DFT results

Task: estimate the LDA result for Al3GaO4 (C2) (biaxially strained by -2% in the (001) plane) (remark: doubtful).
Answer: effective mass of electrons 0.90 mₑ

Task: estimate the MN12-SX result for cubic WO3 (under an applied pressure of 5 GPa) (remark: doubtful).
Answer: effective mass of electrons 0.26 mₑ
In experiments on WO3 (P21/c) at ambient pressure, the electron mass is 0.9 m_e (298 K, approximate value).

Q: What does PBEsol give for BaSb3 (P21/c) (remark: doubtful: the gap is so narrow that the bands may be inverted)?
A: The effective mass of electrons is 0.31 mₑ.

Task: estimate the HSE06+D3(BJ) result for C4H3BrN2 (P21/c) (under an applied pressure of 2 GPa).
Answer: effective mass of electrons 3.15 mₑ

Q: What does r2SCAN give for HfSiGe2O8 (P-1) (P-1 configuration, 50% heteroatomic pairs)?
A: The effective mass of electrons is 0.37 mₑ.

Task: estimate the r2SCAN+D3(BJ) result for C14F8S2 (P21/c).
Answer: effective mass of electrons 4.37 mₑ

Task: estimate the vdW-DF-C09 result for BaSrLaBiO6 (Cm).
Answer: effective mass of electrons 0.47 mₑ

Task: estimate the LAK result for NaSbO3 (Cmcm) (+1% uniaxial strain along [010]).
Answer: effective mass of electrons 0.42 mₑ

Q: What does MS-PBEl give for C10H12As2 (P-1) (remark: doubtful)?
A: The effective mass of electrons is 3.39 mₑ.

Q: What does r2SCAN+D3(BJ) give for CuZnScO3 (P3m1)?
A: The effective mass of electrons is 0.28 mₑ.

Task: estimate the HISS result for C10H24Cu2N4O8 (P-1) (under an applied pressure of 1 GPa) (remark: not the ground state; doubtful: the k-points may have missed a band edge, or a crossing of bands).
Answer: effective mass of electrons 6.99 mₑ

Q: What does PBEsol give for LiNbO3-type ZnGeO3?
A: The effective mass of electrons is 0.22 mₑ.

Task: estimate the PBEsol+D3 result for C4H5IN2O (P-1).
Answer: effective mass of electrons 1.32 mₑ

Q: What does LDA give for SrAg2C2O6 (P-3)?
A: The effective mass of electrons is 0.70 mₑ.

Task: estimate the PBEsol result for AuAlS2 (P42/m) (remark: doubtful: it relaxed to a cell whose proportions differ from the given one's by over 8%).
Answer: effective mass of electrons 0.50 mₑ

Q: What does PBEsol give for RbKSrCr2O8 (R3m) (+1.5% biaxial strain in the (0001) plane)?
A: The effective mass of electrons is 2.74 mₑ.

Task: estimate the PBEsol result for K2SnAs2 (Ibam) ([010] axis strained uniaxially by +0.8%).
Answer: effective mass of electrons 0.16 mₑ

Task: estimate the HSE06 result for Ga6AlPSb6 (Imm2).
Answer: effective mass of electrons 0.06 mₑ

Task: estimate the GLLB-SC result for B-type Y2O3 (under an applied pressure of 10 GPa).
Answer: effective mass of electrons 1.20 mₑ

Task: estimate the HSE06 result for HgMg5Se4Te2 (P3m1).
Answer: effective mass of electrons 0.17 mₑ

Q: What does HSE12 give for NaAlSe2 (I-42d) (cell parameters taken from AgAlSe2)?
A: The effective mass of electrons is 0.25 mₑ.

Q: What does PBEsol give for Cu4ZnCdSi2S4Se4 (P1) ([010] axis strained uniaxially by +0.5%)?
A: The effective mass of electrons is 0.13 mₑ.

Task: estimate the HSE06 result for tetragonal PbTiO3 (P4mm) (remark: doubtful).
Answer: effective mass of electrons 1.02 mₑ

Task: estimate the HSE06 result for Na4BaAs2 (R-3m) (+3% biaxial strain in the (10-10) plane, other dimensions held).
Answer: effective mass of electrons 0.11 mₑ